Within LAK on r²SCAN geometries, an O atom (neighbours Zn at 1.95 Å (which has 4 O), Zn at 2.12 Å (4 O), In at 2.19 Å (5 O), In at 2.35 Å (6 O); 2.2 Å from the defect) at an O vacancy (charge +2; the missing O was bonded to 1 In and 4 Zn; nearest metals Zn at 2.0 Å, Zn at 2.1 Å, Zn at 2.3 Å, In at 2.4 Å and Zn at 3.0 Å) in amorphous In-Zn oxide (In:Zn = 1:3) (remark: such values missed their lab check; a learned potential made the glass; includes a lasting rearrangement of the glass) is found to have a ¹⁷O NMR quadrupolar coupling parameter C_Q of 2.51 MHz and an electric field gradient asymmetry parameter of 0.63.
An O atom (bonded to 2 Ga and 2 Zn at 1.87 to 2.23 Å) in Ga-Zn-O in the amorphous phase (Ga:Zn at. ratio 2:1) (melt-quench model no. 7, without defects) was studied in DFT (r2SCAN) (remark: such values missed their lab check; a learned potential made the glass), where its ¹⁷O NMR quadrupolar coupling parameter C_Q equals -3.75 MHz and its electric field gradient asymmetry parameter equals 0.52.